First-principles data

r2SCAN predicts that Sr₄MgS₅ (I4/mmm, tetragonal) has a hole mass (harmonic mean over directions) of 0.694 m_e.
r2SCAN predicts that Ba₂AlO₃Br (P4/nmm, tetragonal) has a hole mass (harmonic mean over directions) of 1.552 m_e.
r2SCAN gives ordered Y₂NBr₀.₅Cl₂.₅ (Cm, monoclinic) a hole mass (harmonic mean over directions) of 2.610 m_e, a highest zone-centre vibration of the computed cell of 603.5 cm⁻¹ and an energy of mixing from Y2NCl3 and Y2NBr3 in the C2/m structure of -2.467 meV/atom.
AM05 predicts that Sr₂SH₂ (P-3m1, trigonal) has a hole mass (harmonic mean over directions) of 0.540 m_e.
vdW-DF3-opt1 gives Ga₂CO (I-42d, tetragonal) a hole mass (harmonic mean over directions) of 0.906 m_e.
AM05 predicts that Cd4Mg3Se2Te5 (R3m) has a hole mass (harmonic mean over directions) of 0.303 m_e.
r²SCAN+rVV10 gives BaGa₂PbO₆ (R-3, rhombohedral) (remark: doubtful) a hole mass (harmonic mean over directions) of 1.992 m_e.
r2SCAN gives Sr2HfTe4 (Pbam) a hole mass (harmonic mean over directions) of 0.395 m_e.
TASK predicts that KNaLiSb (R3m, rhombohedral) (remark: doubtful) has a hole mass (harmonic mean over directions) of 0.626 m_e.
PBEsol gives ordered AlP₀.₅As₀.₂₅Sb₀.₂₅ (I-4, tetragonal) a hole mass (harmonic mean over directions) of 0.367 m_e, a shear modulus (Hill average) of 38.99 GPa, a Young's modulus (Hill average) of 99.35 GPa, an elastic constant C11 of 109.1 GPa and an elastic constant C12 of 55.20 GPa.
r2SCAN gives BeCd₄S₄Se (R3m, rhombohedral) a hole mass (harmonic mean over directions) of 0.443 m_e.
PBEsol+U gives ordered BeHg₀.₅Zn₀.₅Te₂ (P3m1, trigonal) a hole mass (harmonic mean over directions) of 0.244 m_e, a shear modulus (Hill average) of 24.19 GPa, a Young's modulus (Hill average) of 62.61 GPa, an elastic constant C11 of 80.39 GPa and an elastic constant C12 of 32.67 GPa.
TASK gives ordered In₀.₈Al₀.₂N (I-4m2, tetragonal) a hole mass (harmonic mean over directions) of 0.271 m_e.
LDA predicts that MgGa₂S₃Te (P1, triclinic) (remark: doubtful) has a hole mass (harmonic mean over directions) of 0.412 m_e.
LDA predicts that Mg₅HgO₆ (P-6m2, hexagonal) has a hole mass (harmonic mean over directions) of 0.590 m_e.
PBEsol predicts that Ga3AlBAs5 (Imm2) has a hole mass (harmonic mean over directions) of 0.130 m_e, a shear modulus (Hill average) of 47.92 GPa, a Young's modulus (Hill average) of 119.5 GPa, a Poisson's ratio (Hill average) of 0.247 and a Vickers hardness (empirical estimate) of 7.236 GPa.